Calculated properties

- Cu2ZnSnS4(100) (I-4) covered by CdCN2(01-12) (R-3m): r²SCAN+rVV10 with HSE06 band edges valence offset (film less substrate) -0.97 eV, conduction offset (film less substrate) 1.30 eV
- BPO4(100) (I-4) covered by Se(10-10) (P3121): r²SCAN+rVV10 with HSE06 band edges valence offset (film less substrate) 6.26 eV, conduction offset (film less substrate) -1.81 eV